First-principles data

PtPBr (#156), ultrathin sheet, 3 monolayers | DFT-LDA (remark: doubtful: it includes the strain energy of another functional's geometry) | cleavage energy 0.2 J/m2
Ti2ZrCN2 (I4mm), neutral N-on-C antisite, 30-atom cell | DFT (PBEsol) | density of states within about 0.4 eV of the Fermi level 0.329 states/eV per atom
HgBrI (#115), Te_Br, Te doping level: 25% | DFT-LDA (remark: doubtful: the moment doesn't fit the electron count, so bands are partly filled on this k-mesh) | net spin moment of the cell 0.787 μB | largest spin moment on one atom 0.240 μB
(0001)-oriented ilmenite-type MnNiO3 surface, slab thickness = 13.7 Å | DFT (PBE) (remark: not the ground state; doubtful) | surface energy 0.3 J/m2